Computed values

orthorhombic Co2Cu2O3 [Amm2, #38]
functional: r2SCAN+U
largest atomic moment: 2.48 μB
magnetisation: 0.00 T
lead of parallel spins over the best other order: -40 meV per magnetic atom